DFT results

With PBE, we obtain for a neutral Al vacancy (site 3 of 5) in Al5PAs4 (space group Cm) (30-atom cell) (remark: doubtful) a net magnetic moment of the simulation cell (spin only) of 1 μ_B.
Calculations on a neutral S antisite on the Pb site in lead tin sulfide PbSnS$_2$ (space group #38) (24-atom cell) with LDA (remark: doubtful: the moment doesn't fit the electron count, so bands are partly filled on this k-mesh) yield a net magnetic moment of the simulation cell (spin only) of 1.038 μ_B and a largest atomic spin magnetic moment of 0.274 μ_B.
With PBEsol, we obtain for a neutral Na vacancy in rock-salt NaF (space group Fm-3m) (32-atom cell) (remark: doubtful) a net magnetic moment of the simulation cell (spin only) of 1 μ_B.
Calculations on a Br substitutional on S in WMoSTe$_3$ (space group #156) (under +2.4% of biaxial strain in the (0001) plane (on the ordered crystal's own axes), 1 in 4) with LDA (remark: doubtful) yield a net magnetic moment of the simulation cell (spin only) of 0.001 μ_B and a largest atomic spin magnetic moment of 0.000 μ_B.
Calculations on As substituting for Se in β-InSe (space group P63/mmc) (1 in 16) with PBE+D3(BJ) (remark: doubtful) yield a net magnetic moment of the simulation cell (spin only) of 0.214 μ_B and a largest atomic spin magnetic moment of 0.031 μ_B.
Calculations on Ba on the Cs site in perovskite CsCdF₃ (sublattice concentration 1/8) with PBE+D3(BJ) (remark: doubtful) yield a net magnetic moment of the simulation cell (spin only) of 0.007 μ_B and a largest atomic spin magnetic moment of 0.000 μ_B.
With PBE, we obtain for a N substitutional on O (site 2 of 3) in thortveitite-type In$_2$Si$_2$O$_7$ (14.3% N) a net magnetic moment of the simulation cell (spin only) of 1 μ_B and a largest atomic spin magnetic moment of 0.261 μ_B.
With revPBE, we obtain for P substituting for S (site 1 of 2) in SrLa2S2Se2 (space group Cc) (25% P) (remark: doubtful: the moment doesn't fit the electron count, so bands are partly filled on this k-mesh) a net magnetic moment of the simulation cell (spin only) of 0.500 μ_B and a largest atomic spin magnetic moment of 0.178 μ_B.
Calculations on neutral interstitial Hf in intermetallic Hf$_2$IrAgSn$_2$ (space group #160) (24-atom cell) with BLYP (remark: doubtful: the moment doesn't fit the electron count, so bands are partly filled on this k-mesh) yield a net magnetic moment of the simulation cell (spin only) of 1.556 μ_B and a largest atomic spin magnetic moment of 0.367 μ_B.
With PBE+D3(BJ), we obtain for a neutral missing Ga atom (site 1 of 3) in ordered In$_{0.25}$Ga$_{0.75}$S (space group #156) (32-atom cell) (remark: doubtful: the moment doesn't fit the electron count, so bands are partly filled on this k-mesh) a net magnetic moment of the simulation cell (spin only) of 0.522 μ_B and a largest atomic spin magnetic moment of 0.047 μ_B.
With r2SCAN+rVV10, we obtain for V substituting for Ti in TiO2 (space group Pnma) (1 in 8) a net magnetic moment of the simulation cell (spin only) of 1 μ_B and a largest atomic spin magnetic moment of 0.926 μ_B.
Calculations on a S substitutional on Br in PbFCl-type GdOBr (space group #129) (1 in 8) with PBE yield a net magnetic moment of the simulation cell (spin only) of 57 μ_B and a largest atomic spin magnetic moment of 6.775 μ_B.
Calculations on a neutral Ti vacancy in rhombohedral BaTiO3 (space group R3m) (35-atom cell) with PBEsol (remark: doubtful) yield a net magnetic moment of the simulation cell (spin only) of 4.001 μ_B.
Calculations on a Ni substitutional on Cr in copper chromium sulfide CuCrS$_2$ (space group #160) (1 in 7) with r2SCAN+rVV10 (remark: doubtful: the moment doesn't fit the electron count, so bands are partly filled on this k-mesh) yield a net magnetic moment of the simulation cell (spin only) of 19.15 μ_B and a largest atomic spin magnetic moment of 2.739 μ_B.
Calculations on a neutral Li vacancy (next to 8 Li) in Li3Sb (space group Fm-3m) (32-atom cell) with PBEsol+D3(BJ) (remark: doubtful) yield a net magnetic moment of the simulation cell (spin only) of 0.000 μ_B and a largest atomic spin magnetic moment of 0.000 μ_B.
With HSE06, we obtain for a N substitutional on O (next to 3 Cd and 1 Zn) in ordered Cd$_{0.5}$Zn$_{0.5}$O (space group #156) (under -2.4% of biaxial strain in the (0001) plane (on the ordered crystal's own axes), 25% N) (remark: doubtful) a net magnetic moment of the simulation cell (spin only) of 0.997 μ_B and a largest atomic spin magnetic moment of 0.699 μ_B.
Calculations on In$_2$Ga$_9$GeAs$_{12}$ (space group #156) (middle pair) with revPBE+D3(BJ) (remark: doubtful) yield a net magnetic moment of the simulation cell (spin only) of 0.089 μ_B.
Calculations on a neutral missing Al atom (site 2 of 3) in ordered In$_{0.5}$Al$_{1.5}$O$_3$ (space group #146) (40-atom cell) with WC yield a net magnetic moment of the simulation cell (spin only) of 3 μ_B and a largest atomic spin magnetic moment of 0.235 μ_B.
With r2SCAN, we obtain for a neutral Li antisite on the In site in chalcopyrite LiInTe$_2$ (32-atom cell) (remark: doubtful: the moment doesn't fit the electron count, so bands are partly filled on this k-mesh) a net magnetic moment of the simulation cell (spin only) of 0.788 μ_B and a largest atomic spin magnetic moment of 0.065 μ_B.
Calculations on Sr substituting for Sc in ScIn2GaO6 (space group R3) (1 in 4) with PBE yield a net magnetic moment of the simulation cell (spin only) of 0.998 μ_B and a largest atomic spin magnetic moment of 0.080 μ_B.
With LAK, we obtain for a Ge substitutional on P (next to 1 Al and 3 In) in InAlPAs (space group #160) (1 in 8) (remark: doubtful: the moment doesn't fit the electron count, so bands are partly filled on this k-mesh) a net magnetic moment of the simulation cell (spin only) of 0.778 μ_B and a largest atomic spin magnetic moment of 0.204 μ_B.
With PBEsol, we obtain for a neutral Al vacancy (6-fold site) in GaAlO3 (space group R3m) (40-atom cell) a net magnetic moment of the simulation cell (spin only) of 2.997 μ_B and a largest atomic spin magnetic moment of 0.376 μ_B.
Calculations on a neutral Mg vacancy in InGaMgO4 (space group R3m) (28-atom cell) with r2SCAN yield a net magnetic moment of the simulation cell (spin only) of 2 μ_B and a largest atomic spin magnetic moment of 0.482 μ_B.
With LDA, we obtain for a neutral missing Mg atom in magnesium lead iodide MgPbI$_4$ (space group #164) (24-atom cell) (remark: doubtful: the moment doesn't fit the electron count, so bands are partly filled on this k-mesh) a net magnetic moment of the simulation cell (spin only) of 1.788 μ_B and a largest atomic spin magnetic moment of 0.250 μ_B.
Calculations on a Sb substitutional on Sn in 2H-SnS$_2$ (space group #164) (1 in 9) with PBE+D3(BJ) (remark: doubtful) yield a net magnetic moment of the simulation cell (spin only) of 0.479 μ_B and a largest atomic spin magnetic moment of 0.072 μ_B.
Calculations on a neutral missing Ge atom in rutile GeO$_2$ (space group #136) (24-atom cell) with PBE yield a net magnetic moment of the simulation cell (spin only) of 3.922 μ_B and a largest atomic spin magnetic moment of 0.507 μ_B.
With PBE, we obtain for a neutral missing Ge atom in HfGeO$_4$ (space group #65) (48-atom cell) (remark: doubtful: the moment doesn't fit the electron count, so bands are partly filled on this k-mesh) a net magnetic moment of the simulation cell (spin only) of 3.035 μ_B and a largest atomic spin magnetic moment of 0.409 μ_B.
With PBE, we obtain for a neutral Si vacancy (6-fold site) in GeSi2N4 (space group Imma) (28-atom cell) (remark: doubtful) a net magnetic moment of the simulation cell (spin only) of 0.262 μ_B and a largest atomic spin magnetic moment of 0.105 μ_B.
With rev-vdW-DF2, we obtain for S substituting for N (site 1 of 2) in BN (space group P-6m2) (1 in 18) a net magnetic moment of the simulation cell (spin only) of 0.999 μ_B and a largest atomic spin magnetic moment of 0.092 μ_B.
Calculations on a neutral missing Mo atom (next to 3 S and 3 Se) in Mo$_2$S$_2$SeTe (space group #156) (24-atom cell) with LDA yield a net magnetic moment of the simulation cell (spin only) of 0.002 μ_B and a largest atomic spin magnetic moment of 0.000 μ_B.
Calculations on a Sb substitutional on Ge in Ge$_3$N$_4$ (space group #220) (1 in 12) with PBE (remark: doubtful) yield a net magnetic moment of the simulation cell (spin only) of 0.453 μ_B and a largest atomic spin magnetic moment of 0.079 μ_B.
Calculations on a neutral missing Al atom (site 2 of 3) in ordered In$_{0.25}$Al$_{0.75}$N (space group #156) (32-atom cell) with r2SCAN yield a net magnetic moment of the simulation cell (spin only) of 3 μ_B and a largest atomic spin magnetic moment of 0.535 μ_B.